DFT results

MACE-MPA-0 (machine-learned potential) gives ZnCoIr2 (space group No. 160) (remark: without LO-TO splitting) a highest optical phonon frequency at Γ of 228 cm^-1.
r2SCAN+D3(BJ) gives GaGeSe (space group R-3m) an effective mass of electrons of 0.10 m₀.
r2SCAN meta-GGA predicts that the (110) facet of Ni4Rh (space group No. 87) (film 4.0 angstroms in thickness) has a surface energy σ of 2.61 J/m^2.
DFT (PBEsol) gives Sb_V (12-fold site) in V3B2 (space group No. 127) (1 of 18 replaced) a substitution energy of 2.68 eV.